Computed values

Calculations on vanadium diffusion by exchange with a vacancy in Ni2Al3 in P-3m1 (Ni sublattice, paired with V_Ni, rich limits at the elemental references or the onset of spontaneous vacancy formation, other compounds not considered) with PBEsol on r2SCAN geometries (remark: the same calculation in r2SCAN missed its lab check; an upper bound; diffusion in real samples may be far faster) yield an activation energy of diffusion with equilibrium vacancies (Ni-rich) of 3.68 eV and an activation energy of diffusion with equilibrium vacancies (Al-rich) of 2.12 eV.
Calculations on a bilayer of H-MoSeTe (Se-Mo-Te from the bottom) sliding from AbA BaB to AbA CbC stacking (stacking notation starts at the bottom, capitals mark anions) with r2SCAN+rVV10 (remark: not checked against measurements) yield a magnitude of the electrostatic potential step across a lone H-MoSeTe layer on this lattice of 0.788 V, a change in the electrostatic potential step (vacuum above minus below) of -46.2 mV, a switchable 2D polarization (half the magnitude of the change in the vertical dipole per area) of 0.205 pC/m, an interlayer binding energy (in AbA BaB stacking) of 22.33 meV/Å², a sliding barrier (out of AbA BaB stacking) of 30.38 meV per unit cell and a sliding barrier per area (out of AbA BaB stacking) of 3.002 meV/Å².
Calculations on a polar Pca2_1 HfO2(001) slab between the Ti faces of two TiN(111) electrodes shorted together (8 cation planes thick, rock-salt TiN strained to fit the film, abrupt single-domain model, polarization counted from cubic fluorite, with 1/2 O removed and 1/2 F added for each outermost cation at its top interface, polarized away from the top interface) with RPBE on r2SCAN+rVV10 geometries (remark: the same calculation in HSE06 missed its lab check) yield an electron barrier (interface that the polarization points away from) of 1.23 eV, an electron barrier (interface that the polarization points toward) of 1.22 eV, a hole barrier (interface that the polarization points away from) of 3.34 eV and a hole barrier (interface that the polarization points toward) of 3.35 eV.
Calculations on F on As's site in free-standing monolayer arsenene (buckled honeycomb) with r2SCAN+rVV10 (remark: depends on the cell's size; the same atoms are lower as another defect; such values missed their lab check) yield a transition level above valence band (+1/0) of -0.29 eV, a transition level below conduction band (+1/0) of 2.21 eV and a transition level relative to the vacuum level (+1/0) of -5.96 eV.
With r2SCAN with HSE06 band edges, we obtain for interstitial Ta in MgZnO2 in Pmc21 (an ordered alloy, in the growth that favours it most, with chemical potentials relative to the elements of -3.13 eV for Ta) (remark: a lower state may be missing; the host itself is unstable; the chemical potentials are unsure; not checked against measurements) a formation energy with Fermi level at valence band top (charge +1) of 4.64 eV.
With LDA on PBEsol geometries, we obtain for Ta45Si30C25 in the amorphous state (rapidly cooled from the liquid state) (remark: some light atoms bonded to each other; a learned potential made the glass) a density of states at the Fermi level of 0.39 states/(eV atom).
Calculations on a Ta interstitial in normal spinel magnesium aluminum oxide with r2SCAN yield a distance from the Ta atom to its nearest neighbour, O (charge +5) of 1.91 Å, a distance from the Ta atom to its nearest neighbour, O (charge +4) of 1.98 Å, a distance from the Ta atom to its nearest neighbour, O (charge +3) of 2.04 Å, a distance from the Ta atom to its nearest neighbour, O (charge +2) of 2.12 Å, a distance from the Ta atom to its nearest neighbour, O (charge +1) of 1.87 Å and a distance from the Ta atom to its nearest neighbour, O (charge 0) of 1.89 Å.
With r2SCAN, we obtain for an In atom (bonded to 6 O at 2.09 to 2.25 Å) (the lower in coupling of 2 such) in a-In-Ga-O (cation ratio In:Ga = 3:1) (pristine, quenched model 6) (remark: such values missed their lab check, which had only other elements; a learned potential made the glass) a quadrupole coupling C_Q of ¹¹⁵In of -109 MHz and a field-gradient asymmetry η of 0.50.
Calculations on the aqueous cleavage of the Si-O bond of Si(NH2)3-OSiH3 (a cluster model of silicon oxynitride) by H3PO4 with H3O⁺ (3 further explicit waters, etchant at 1 mol/L, its parts already together, associative path) with ωB97M-V/SMD//B3LYP-D4 (remark: this method missed its lab check; the change with temperature is unreliable; probably overstates the barrier, as another protonated group would leave first) yield a Gibbs energy barrier at 80 °C (largest rise from the reactants or any minimum reached first) of 77.5 kJ/mol, a log10 of the Eyring rate per bond in s⁻¹ (80 °C, 1 mol/L of preassociated etchant) of 1.4, a Gibbs energy barrier at 160 °C (largest rise from the reactants or any minimum reached first) of 78.8 kJ/mol and a log10 of the Eyring rate per bond in s⁻¹ (160 °C, 1 mol/L of preassociated etchant) of 3.5.
Calculations on a surface O atom (bonded to 3 Zr, and to Hf of the adsorbate; 0.5 Å below the adsorbate-free surface's top heavy atom) beside the adsorbed product of the step Hf(NMe2)3* → Hf(NMe2)2* + NMe2* (earlier: Hf(NMe2)4 dissociates at its bond to NMe2) on bare monoclinic ZrO2(-111) (coverage 0.75 per nm²) with PBEsol ΔSCF on r2SCAN+rVV10 geometries (remark: its lab check passed, but had no case like this; the product may have lower forms) yield a core-level O 1s binding energy (from the vacuum level of the adsorbate-free surface, calibrated to one measured line) of 536.15 eV and a core-level O 1s binding-energy shift (relative to the substrate's own line) of 0.81 eV.
With optB88-vdW//rev-vdW-DF2, we obtain for adsorbed SiH4 on the silicon-terminated (10-12) surface of TaSi2 already bearing 7.9 CH3O per square nanometer (lateral cell area: 1.53 nm²) (remark: the same calculation in rev-vdW-DF2 missed its lab check on clean surfaces; the surface itself rearranges; the layer rearranges into a lower form than its reference; an adsorbed state may be short-lived; it may split as it lands; the layer has a lower arrangement that the search missed; the search may have missed a lower arrangement of the layer; may include a further rebuilding of the surface) an adsorption energy (negative if bound) of -0.28 eV.
Calculations on SiH2I2 adsorbed at the bare (10-10) facet of GaN (undissociated, 1.01 molecules/nm²) with HSE06-D3//r2SCAN+rVV10 (remark: not checked against measurements; at best metastable, as a reacted form is lower in r2SCAN+rVV10) yield an adsorption energy (negative if bound) of -1.32 eV.